Computed values

When BaCaCuMnO5 in P4/nmm is calculated with DFT-r2SCAN, the formation energy is -2.28 eV per atom.